Computed values

- surface reaction Ti(CH3)I3(ads) + H(ads) → TiI3(ads) + CH4(ads) on γ-TiAl(110), Al-terminated: harmonic transition-state theory on r2SCAN+rVV10//rev-vdW-DF2 (remark: the same calculation in rev-vdW-DF2 missed its lab check on barriers; the slab's lower magnetic state isn't used) log10 of the forward rate constant in s⁻¹ (200 °C, per site at unit coverages) -3.8, log10 of the forward rate constant in s⁻¹ (300 °C, per site at unit coverages) -0.8, log10 of the forward rate constant in s⁻¹ (400 °C, per site at unit coverages) 1.3, log10 of the backward rate constant in s⁻¹ (300 °C, per site at unit coverages) -2.5
- the reaction Al(CH3)F* → AlF* + CH3* on Al/Ni-terminated NiAl(110): harmonic transition-state theory on optB88-vdW//rev-vdW-DF2 (remark: the same calculation in rev-vdW-DF2 missed its lab check on barriers) log10 of the forward rate constant in s⁻¹ (200 °C) 2.3, log10 of the forward rate constant in s⁻¹ (300 °C) 4.1, log10 of the forward rate constant in s⁻¹ (400 °C) 5.3, log10 of the backward rate constant in s⁻¹ (300 °C, per site at unit coverages) 12.0
- reaction MoO2Cl2* + SiH3* → MoO2Cl* + SiH3Cl* on Mo/Si-terminated tetragonal MoSi2(110): harmonic transition-state theory on rev-vdW-DF2 (remark: this method missed its lab check on barriers) log10 of the forward rate constant in s⁻¹ (200 °C, per site at unit coverages) 6.2, log10 of the forward rate constant in s⁻¹ (300 °C, per site at unit coverages) 7.5, log10 of the forward rate constant in s⁻¹ (400 °C, per site at unit coverages) 8.4, log10 of the backward rate constant in s⁻¹ (300 °C, per site at unit coverages) 8.1
- the reaction SiHF* → SiH* + F* on Si-terminated Mo3Si(110): harmonic transition-state theory on r2SCAN+rVV10//rev-vdW-DF2 (remark: the same calculation in rev-vdW-DF2 missed its lab check on barriers) log10 of the forward rate constant in s⁻¹ (200 °C) 4.3, log10 of the forward rate constant in s⁻¹ (300 °C) 5.8, log10 of the forward rate constant in s⁻¹ (400 °C) 6.9, log10 of the backward rate constant in s⁻¹ (300 °C, per site at unit coverages) 7.1
- reaction Rh(CH3C(O)CHC(CH2)O)(cod)* → Rh(cod)* + CH3C(O)CHC(CH2)O* on Rh(111), cod: 1,5-cyclooctadiene: harmonic transition-state theory on rev-vdW-DF2 (remark: this method missed its lab check on barriers) log10 of the forward rate constant in s⁻¹ (200 °C) 10.9, log10 of the forward rate constant in s⁻¹ (300 °C) 11.5, log10 of the forward rate constant in s⁻¹ (400 °C) 12.0, log10 of the backward rate constant in s⁻¹ (300 °C, per site at unit coverages) 9.8
- surface reaction BO(ads) → B(ads) + O(ads) on Ru(10-15): harmonic transition-state theory on RPBE//rev-vdW-DF2 (remark: the barrier may be too low, as DFT didn't follow the whole path) log10 of the forward rate constant in s⁻¹ (200 °C) -4.5, log10 of the forward rate constant in s⁻¹ (300 °C) -1.5, log10 of the forward rate constant in s⁻¹ (400 °C) 0.6, log10 of the backward rate constant in s⁻¹ (300 °C, per site at unit coverages) 2.4
- reaction Mo(PhEt)2* + O* → Mo(PhEt)* + cyclo[C(CH2CH3)CHCH(O)CHCHCH]* on Mo(111), PhEt: ethylbenzene: harmonic transition-state theory on RPBE//rev-vdW-DF2 (remark: only an estimate, as no saddle converged) log10 of the forward rate constant in s⁻¹ (200 °C, per site at unit coverages) 7.4, log10 of the forward rate constant in s⁻¹ (300 °C, per site at unit coverages) 8.2, log10 of the forward rate constant in s⁻¹ (400 °C, per site at unit coverages) 8.8, log10 of the backward rate constant in s⁻¹ (300 °C, per site at unit coverages) -10.8
- CH<sub>3</sub>NH(ads) → CH<sub>3</sub>N(ads) + H(ads) on Al<sub>3</sub>Sc(111) with mixed Al/Sc termination: harmonic transition-state theory on rev-vdW-DF2 (remark: this method missed its lab check on barriers) log10 of the forward rate constant in s⁻¹ (200 °C) 6.2, log10 of the forward rate constant in s⁻¹ (300 °C) 7.4, log10 of the forward rate constant in s⁻¹ (400 °C) 8.2, log10 of the backward rate constant in s⁻¹ (300 °C, per site at unit coverages) 0.2
- the reaction NH* + O* → OH* + N* on Ir(211): harmonic transition-state theory on optB88-vdW//rev-vdW-DF2 (remark: the same calculation in rev-vdW-DF2 missed its lab check on barriers) log10 of the forward rate constant in s⁻¹ (200 °C, per site at unit coverages) 0.7, log10 of the forward rate constant in s⁻¹ (300 °C, per site at unit coverages) 2.7, log10 of the forward rate constant in s⁻¹ (400 °C, per site at unit coverages) 4.1, log10 of the backward rate constant in s⁻¹ (300 °C, per site at unit coverages) 4.2
- the reaction AlF3* → AlF2* + F* on Al/Ir-terminated IrAl(110): harmonic transition-state theory on optB88-vdW//rev-vdW-DF2 (remark: the same calculation in rev-vdW-DF2 missed its lab check on barriers) log10 of the forward rate constant in s⁻¹ (200 °C) 5.1, log10 of the forward rate constant in s⁻¹ (300 °C) 6.5, log10 of the forward rate constant in s⁻¹ (400 °C) 7.5, log10 of the backward rate constant in s⁻¹ (300 °C, per site at unit coverages) 11.6, log10 of the reaction probability per collision from the gas (300 °C) 0.0
- dissociation of adsorbed SiCl<sub>3</sub>OCH(CH<sub>3</sub>)<sub>2</sub> into adsorbed SiCl<sub>2</sub>OCH(CH<sub>3</sub>)<sub>2</sub> and Cl on Si/Ti-terminated C54 TiSi<sub>2</sub>(131) (a < b < c setting): harmonic transition-state theory on rev-vdW-DF2 (remark: this method missed its lab check on barriers) log10 of the forward rate constant in s⁻¹ (200 °C) 11.6, log10 of the forward rate constant in s⁻¹ (300 °C) 11.8, log10 of the forward rate constant in s⁻¹ (400 °C) 11.9, log10 of the backward rate constant in s⁻¹ (300 °C, per site at unit coverages) -9.8, log10 of the reaction probability per collision from the gas (300 °C) 0.0
- CF<sub>3</sub>C(O)CC(CF<sub>3</sub>)O(a) → CF<sub>2</sub>C(O)CC(CF<sub>3</sub>)O(a) + F(a) on the Al-terminated (001) face of θ-CuAl<sub>2</sub>: harmonic transition-state theory on RPBE//rev-vdW-DF2 log10 of the forward rate constant in s⁻¹ (200 °C) 11.1, log10 of the forward rate constant in s⁻¹ (300 °C) 11.3, log10 of the forward rate constant in s⁻¹ (400 °C) 11.4, log10 of the backward rate constant in s⁻¹ (300 °C, per site at unit coverages) -2.4
- reaction cyclo[C(CHC)CCCHCH]* → cyclo[CCCCHCH]* + CHC* on Al-terminated RuAl(100): harmonic transition-state theory on r2SCAN+rVV10//rev-vdW-DF2 (remark: the same calculation in rev-vdW-DF2 missed its lab check on barriers) log10 of the forward rate constant in s⁻¹ (200 °C) -7.6, log10 of the forward rate constant in s⁻¹ (300 °C) -4.1, log10 of the forward rate constant in s⁻¹ (400 °C) -1.5, log10 of the backward rate constant in s⁻¹ (300 °C, per site at unit coverages) 7.0
- elementary step TaF<sub>2</sub>(ads) + H(ads) → TaF(ads) + HF(ads) on the Al-terminated (110) surface of Al<sub>3</sub>Ta: harmonic transition-state theory on r2SCAN+rVV10//rev-vdW-DF2 (remark: the same calculation in rev-vdW-DF2 missed its lab check on barriers; the saddle is only one stage's, and another may be higher; DFT didn't follow the whole path) log10 of the forward rate constant in s⁻¹ (200 °C, per site at unit coverages) -6.4, log10 of the forward rate constant in s⁻¹ (300 °C, per site at unit coverages) -3.0, log10 of the forward rate constant in s⁻¹ (400 °C, per site at unit coverages) -0.5, log10 of the backward rate constant in s⁻¹ (300 °C, per site at unit coverages) 10.5
- conversion of cyclo[C(CH<sub>2</sub>CH<sub>3</sub>)(SiCl)CHCHCHCH](ads) to EtCp(ads) and SiCl(ads) on δ-Ni<sub>2</sub>Si(100) terminated by nickel (cell setting b < a < c): harmonic transition-state theory on RPBE//rev-vdW-DF2 (remark: a lower path, on which other bonds change too, may exist) log10 of the forward rate constant in s⁻¹ (200 °C) 3.4, log10 of the forward rate constant in s⁻¹ (300 °C) 5.1, log10 of the forward rate constant in s⁻¹ (400 °C) 6.3, log10 of the backward rate constant in s⁻¹ (300 °C, per site at unit coverages) -0.6
- the reaction Pt(Cp)* + H* → Pt* + CpH* on Si-terminated PtSi(011) (axes b < a < c): harmonic transition-state theory on r2SCAN+rVV10//rev-vdW-DF2 (remark: the same calculation in rev-vdW-DF2 missed its lab check on barriers; only an estimate, as no saddle converged) log10 of the forward rate constant in s⁻¹ (200 °C, per site at unit coverages) -4.5, log10 of the forward rate constant in s⁻¹ (300 °C, per site at unit coverages) -1.1, log10 of the forward rate constant in s⁻¹ (400 °C, per site at unit coverages) 1.2, log10 of the backward rate constant in s⁻¹ (300 °C, per site at unit coverages) 1.5